Calculations on TaHfC2 (space group #166) with Eliashberg theory (on r²SCAN's linear response, with PBEsol's spin-orbit correction) yield a Sommerfeld coefficient γ (r2SCAN, SOC-corrected where applicable) of 4.01 mJ/(mol K²), a Tc (anisotropic Eliashberg, r2SCAN, any SOC correction included) of 4.2 K, an electron-phonon coupling constant of 0.59, a Tc from the isotropic Eliashberg equations using r2SCAN with any SOC correction applied of 4.0 K, a relative spread of the superconducting gap over the Fermi surface (r2SCAN, with any SOC correction) of 29 % and a r2SCAN London penetration depth λL in the clean limit, including any SOC correction of 39 nm.

Calculations on HfGeO4 (space group #141) with HSE yield a formation energy of -2.67 eV atom⁻¹.

Calculations on Sn3K2O7 (space group #62) with r²SCAN yield a formation energy of -1.89 eV atom⁻¹.

With r²SCAN+rVV10, we obtain for AlYCO (space group #186) a calculated smallest valence-to-conduction band separation at the same k-point of 2.48 eV.